First-principles data

The reaction 2 N(surface) + 3 H2O(g) → 3 O(surface) + 2 NH3(g) on initially bare GaN(10-10), after replacing 2 N by 3 O at 4.1 places per nm² (0.99 nm² surface cell) was studied in r2SCAN+rVV10 (remark: not checked against measurements), where its mean reaction energy (from zero up to this coverage) equals -3.02 eV and its mean reaction energy (from 3.0 per nm² up to this coverage) equals -2.79 eV.
The reaction Cl(g) → Cl(surface) on initially adsorbate-free p(2×2) buckled-dimer Si₀.₅Ge₀.₅(100), bearing 9.8 adsorbed Cl atoms per nm² (1.23 nm² surface cell) was studied in HSE06//r2SCAN+rVV10 (remark: r2SCAN+rVV10 missed its lab check on metals; a rebuilt layer, which a real surface needn't reach; one random arrangement of the alloy), where its mean reaction energy (from zero up to this coverage) equals -3.32 eV.
Within RPBE//r2SCAN+rVV10, the reaction HF(g) → HF(surface, split or whole) on rearranged configuration of clean monoclinic ZrO₂(001) after HF adsorption at 8.4 molecules/nm² (1.07 nm² surface cell) (remark: not checked against measurements; a rebuilt layer, which a real surface needn't reach) is found to have a mean reaction energy (from zero up to this coverage) of -1.11 eV and a mean reaction energy (from 5.6 per nm² up to this coverage) of -0.59 eV.
Within rev-vdW-DF2//r2SCAN+rVV10, the reaction 1/2 O2(g) → O(surface) on ZrN (100) surface, bare before adsorption, with 1.2 × 10¹⁴ O atoms/cm² adsorbed (0.84 nm² surface cell) (remark: not checked against measurements; a rebuilt layer, which a real surface needn't reach) is found to have a mean reaction energy (from zero up to this coverage) of -3.33 eV.
Within rev-vdW-DF2//r2SCAN+rVV10, the reaction HF(g) → HF(surface, split or whole) on fluorinated MgO(111) holding 13.1 bridging F and 4.4 adsorbed HF, both per nm² (0.92 nm² surface cell) (remark: not checked against measurements; a rebuilt layer, which a real surface needn't reach) is found to have a mean reaction energy (from zero up to this coverage) of -1.02 eV and a mean reaction energy (from 2.2 per nm² up to this coverage) of -1.79 eV.
Within RPBE//r2SCAN+rVV10, the reaction OH(surface) + HCl(g) → Cl(surface) + H2O(g) on α-quartz SiO2(10-10) with 7.6 vicinal silanols per nm², after replacing 5.3 OH per nm² by Cl (1.31 nm² surface cell) (remark: not checked against measurements) is found to have a mean reaction energy (from zero up to this coverage) of 0.48 eV and a mean reaction energy (from 2.3 per nm² up to this coverage) of 0.46 eV.
The reaction S(g) → S(surface) on TiN (100) surface, bare before adsorption, with 16.8 × 10¹⁴ S atoms/cm² adsorbed (0.71 nm² surface cell) was studied in rev-vdW-DF2//r2SCAN+rVV10 (remark: not checked against measurements; a rebuilt layer, which a real surface needn't reach; the slab may be too thin), where its mean reaction energy (from zero up to this coverage) equals -3.26 eV.
Within RPBE//r2SCAN+rVV10, the reaction O(surface) + 2 HF(g) → 2 F(surface) + H2O(g) on anatase TiO₂(001) following replacement of oxygen by fluorine on the bare surface, 7.0 O/nm² removed and 2 F added per O (1.28 nm² surface cell) (remark: not checked against measurements; the starting surface has a lower form) is found to have a mean reaction energy (from zero up to this coverage) of -1.38 eV and a mean reaction energy (from 5.5 per nm² up to this coverage) of -0.97 eV.
The reaction NH2(surface) + HBr(g) → Br(surface) + NH3(g) on β-Si₃N₄(101̄0) (4.5 NH₂/nm², 4.5 NH/nm²) after Br substitution of 1.5 NH₂/nm² (1.32 nm² surface cell) was studied in RPBE//r2SCAN+rVV10 (remark: not checked against measurements), where its mean reaction energy (from zero up to this coverage) equals -0.16 eV and its mean reaction energy (from 0.8 per nm² up to this coverage) equals -0.11 eV.
Within rev-vdW-DF2//r2SCAN+rVV10, the reaction H(g) → H(surface) on H-covered cubic TaN(100) at a coverage of 5.2 H atoms/nm², starting from the clean surface (0.77 nm² surface cell) (remark: not checked against measurements; r2SCAN+rVV10's magnetism here may be an artefact; the slab may be too thin; the starting surface has a lower form) is found to have a mean reaction energy (from zero up to this coverage) of -2.71 eV.
Within HSE06//r2SCAN+rVV10, the reaction 1/2 F2(g) → F(surface) on F-adsorbed Si(111) (θ = 1.3 F/nm², clean starting surface: 2×2 with adatoms and rest atoms) (1.53 nm² surface cell) (remark: r2SCAN+rVV10 missed its lab check on metals) is found to have a mean reaction energy (from zero up to this coverage) of -4.77 eV.
Within RPBE//r2SCAN+rVV10, the reaction I(g) → I(surface) on I adsorbed on clean Ge(100)-p(2×2) with tilted dimers, 4.7 atoms/nm² (1.28 nm² surface cell) (remark: r2SCAN+rVV10 missed its lab check on metals) is found to have a mean reaction energy (from zero up to this coverage) of -2.07 eV.
Within RPBE//r2SCAN+rVV10, the reaction N(g) → N(surface) on nitrogen-modified NiSi(010) (initially bare, 3.5 adsorbed N/nm², Pnma indexing with b as the smallest lattice constant) (1.13 nm² surface cell) (remark: not checked against measurements; a rebuilt layer, which a real surface needn't reach; the starting surface has a lower form) is found to have a mean reaction energy (from zero up to this coverage) of -5.51 eV.
The reaction O(surface) + F2(g) → 2 F(surface) + 1/2 O2(g) on fluorinated β-Ga₂O₃ (010) surface in reconstructed form, terminal and bridging F present, with 0.7 O per nm² replaced by 2 F each (1.37 nm² surface cell) was studied in r2SCAN+rVV10 (remark: not checked against measurements; a rebuilt layer, which a real surface needn't reach), where its mean reaction energy (from zero up to this coverage) equals -3.78 eV.
Within RPBE//r2SCAN+rVV10, the reaction H(g) → H(surface) on gold (100) surface, bare before adsorption, with 23.8 × 10¹⁴ H atoms/cm² adsorbed (1.34 nm² surface cell) (remark: r2SCAN+rVV10 missed its lab check; a rebuilt layer, which a real surface needn't reach) is found to have a mean reaction energy (from zero up to this coverage) of -1.89 eV.
Within RPBE//r2SCAN+rVV10, the reaction HBr(g) → Br(surface) + 1/2 H2(g) on initially bare Mo(211), after adsorbing 6.2 Br per nm² (0.97 nm² cell) (remark: r2SCAN+rVV10 missed its lab check; r2SCAN+rVV10's magnetism here may be an artefact) is found to have a mean reaction energy (from zero up to this coverage) of -1.86 eV.
Within r2SCAN+rVV10, the reaction H2O(g) → O(surface) + H2(g) on diamond(100)-(2×1), with one H on each dimer atom, after adsorbing 2.0 O per nm² (1.01 nm² cell) (remark: this method missed its lab check on metals; a rebuilt layer, which a real surface needn't reach) is found to have a mean reaction energy (from zero up to this coverage) of 0.70 eV.
The reaction N(g) → N(surface) on silver (111) surface, bare before adsorption, with 1.2 × 10¹⁴ N atoms/cm² adsorbed (0.86 nm² surface cell) was studied in rev-vdW-DF2//r2SCAN+rVV10 (remark: r2SCAN+rVV10 missed its lab check), where its mean reaction energy (from zero up to this coverage) equals -2.28 eV.
Within rev-vdW-DF2//r2SCAN+rVV10, the reaction F(g) → F(surface) on iridium (100) surface, bare before adsorption, with 27.2 × 10¹⁴ F atoms/cm² adsorbed (1.18 nm² surface cell) (remark: r2SCAN+rVV10 missed its lab check; a rebuilt layer, which a real surface needn't reach) is found to have a mean reaction energy (from zero up to this coverage) of -3.23 eV.
The reaction F(g) → F(surface) on initially bare Rh(100), after adsorbing 20.9 F per nm² (1.15 nm² cell) was studied in rev-vdW-DF2//r2SCAN+rVV10 (remark: r2SCAN+rVV10 missed its lab check; a rebuilt layer, which a real surface needn't reach; its electronic state is in doubt; r2SCAN+rVV10's magnetism here may be an artefact), where its mean reaction energy (from zero up to this coverage) equals -3.44 eV.
The reaction O(surface) + F2(g) → 2 F(surface) + 1/2 O2(g) on initially bare SrO-terminated tetragonal SrTiO₃(001) surface with 2 F in place of each of 0.8 O per nm² (1.21 nm² surface cell) was studied in rev-vdW-DF2//r2SCAN+rVV10 (remark: not checked against measurements), where its mean reaction energy (from zero up to this coverage) equals -5.57 eV.
Within r2SCAN+rVV10, the reaction H2O(g) → O(surface) + H2(g) on initially bare Ta(110), after adsorbing 4.3 O per nm² (0.92 nm² cell) (remark: this method missed its lab check) is found to have a mean reaction energy (from zero up to this coverage) of -2.92 eV.
The reaction 1/2 S2(g) → S(surface) on 4H-SiC(112̄0), clean before adsorbing 0.9 S nm⁻² (1.07 nm² surface cell) was studied in rev-vdW-DF2//r2SCAN+rVV10 (remark: r2SCAN+rVV10 missed its lab check on metals), where its mean reaction energy (from zero up to this coverage) equals -2.19 eV.
Within rev-vdW-DF2//r2SCAN+rVV10, the reaction HF(g) → HF(surface, split or whole) on AlN(0001), with NH2 on three in four of the top Al atoms and NH3 on the rest, after adsorbing 4.0 HF per nm² (1.00 nm² cell) (remark: not checked against measurements; the polar slab has an unscreened field) is found to have a mean reaction energy (from 2.0 per nm² up to this coverage) of -1.65 eV.
Within HSE06//r2SCAN+rVV10, the reaction HF(g) → HF(surface, split or whole) on rearranged form of fluorinated α-Al2O3(1-102), with terminal F and bridging F, after adsorbing 1.6 HF per nm² (1.22 nm² surface cell) (remark: not checked against measurements; a rebuilt layer, which a real surface needn't reach) is found to have a mean reaction energy (from zero up to this coverage) of -1.24 eV and a mean reaction energy (from 0.8 per nm² up to this coverage) of -2.39 eV.
Within HSE06//r2SCAN+rVV10, the reaction 1/2 O2(g) → O(surface) on InP (110) surface, bare before adsorption, with 12.2 × 10¹⁴ O atoms/cm² adsorbed (1.47 nm² surface cell) (remark: r2SCAN+rVV10 missed its lab check on metals; a rebuilt layer, which a real surface needn't reach) is found to have a mean reaction energy (from zero up to this coverage) of -2.95 eV and a mean reaction energy (from 8.2 per nm² up to this coverage) of -2.96 eV.